Q: What does DFT (r2SCAN) give for Ge2MnTe4 in R-3m?
A: The electronic DOS in a window of about ±0.4 eV centered on the Fermi energy is 0.365 states/eV per atom, the spin polarization around the Fermi energy is 52.29 % and the maximum local spin moment is 4.003 μ_B.

Q: What does DFT (PBEsol) give for Ga substituting for Zn (8-fold site) in Ca4Zn3Sn in R-3m (1 in 12)?
A: The electronic DOS in a window of about ±0.4 eV centered on the Fermi energy is 0.559 states/eV per atom.

Q: What does r²SCAN+D3(BJ) give for a Se-on-S substitution (site 1 of 4) in S4 V1 W1 in P-3m1, #164 (1 in 24)?
A: The electronic DOS in a window of about ±0.4 eV centered on the Fermi energy is 0.152 states/eV per atom, the spin polarization around the Fermi energy is -52.12 %, the total magnetic moment per cell is 5.811 μ_B and the maximum local spin moment is 0.956 μ_B.

Q: What does r²SCAN+SOC give for Ge substituting for Sn (site 5 of 5) in Zr4NbNi5Sn5 in R3m (1 in 15)?
A: The electronic DOS in a window of about ±0.4 eV centered on the Fermi energy is 0.301 states/eV per atom.